Formula & Theory & Remark & Shortest interatomic distance to C at the equilibrium adsorption site (lowest in energy) [Å] & Elevation above the unadsorbed surface's outermost atom at the energetically lowest site [Å] & Bader charge q in the most favorable site [e] & Absolute Hirshfeld spin moment of the adatom at its most stable site [Bohr magnetons] \\
\hline
single W adatom on graphene with its in-plane lattice constant expanded by 1.5% in both directions & r2SCAN+rVV10 & functionals disagree on its spin & 2.37 & 2.31 & 0.41 & 4.95 \\